First-principles data

With PET-MAD-S 1.6 (machine-learned potential), we obtain for LaN2 (space group I4/mmm) (remark: doubtful: the cell is unstable against strain in DFT) a polycrystalline shear modulus in the Voigt-Reuss-Hill approximation of 54.25 GPa, a modulus of elasticity (Hill average) of 141.4 GPa, an elastic modulus C11 of 159.5 GPa, an elastic modulus C12 of 82.11 GPa, an elastic modulus C13 of 79.00 GPa and an elastic modulus C33 of 321.6 GPa. Calculations on Ba4Si2Te7S (space group Pm) with PET-OMat-S (machine-learned potential) yield a polycrystalline shear modulus in the Voigt-Reuss-Hill approximation of 9.88 GPa, a modulus of elasticity (Hill average) of 25.87 GPa, a maximum zone-centre vibrational frequency of the computational cell of 453.2 cm⁻¹, an excess enthalpy over a mechanical mixture of Ama2 Ba2SiS4 and Ama2 Ba2SiTe4 of -14.85 meV/atom, a Poisson's ratio (Voigt–Reuss–Hill average) of 0.309 and a longitudinal sound velocity v_l (polycrystalline) of 2.761 km s⁻¹. Calculations on Co4Pt3Ni (space group Immm) with EAM (force field) yield a polycrystalline shear modulus in the Voigt-Reuss-Hill approximation of 57.43 GPa, a modulus of elasticity (Hill average) of 157.8 GPa, a Poisson's ratio (Voigt–Reuss–Hill average) of 0.374, a longitudinal sound velocity v_l (polycrystalline) of 4.389 km s⁻¹, a transverse acoustic velocity v_T in polycrystalline form of 1.967 km s⁻¹ and a θ_D^el of 286.2 K. Calculations on Cu2CdGeSeS3 (space group Cm) with MACE-MPA-0 (machine-learned potential) yield a polycrystalline shear modulus in the Voigt-Reuss-Hill approximation of 23.22 GPa, a modulus of elasticity (Hill average) of 61.92 GPa, a maximum zone-centre vibrational frequency of the computational cell of 320.8 cm⁻¹, an excess enthalpy over a mechanical mixture of I-42m Cu2CdGeSe4 and I-42m Cu2CdGeS4 of 2.406 meV/atom, a Poisson's ratio (Voigt–Reuss–Hill average) of 0.333 and a longitudinal sound velocity v_l (polycrystalline) of 4.411 km s⁻¹.